Crystal & Symmetry & Functional & Mean atomic volume [Å³ per atom] \\
\hline
AuZnAl & F-43m & DFT (r2SCAN) & 18.1 \\
K$_{2}$SiSeS$_{2}$ & C2/m, monoclinic & r2SCAN+rVV10 & 27.6 \\
BaCuGaF$_{6}$ & C2, monoclinic & DFT (r2SCAN) & 15.7 \\
C$_{13}$H$_{9}$N$_{5}$O$_{2}$ & P-1, triclinic & r2SCAN+rVV10 & 9.5 \\
Cr$_{2}$Pd$_{6}$Pt & Fmmm, orthorhombic & DFT (r2SCAN) & 14.7 \\
Ca$_{2}$YHfSb$_{4}$ & P2/m, monoclinic & r2SCAN+rVV10 & 29.2 \\
Ba$_{2}$ScPd$_{3}$Sb$_{4}$ & P-4m2, tetragonal & r2SCAN+rVV10 & 25.3 \\
La2PS & P4/mmm & r2SCAN+rVV10 & 26.4 \\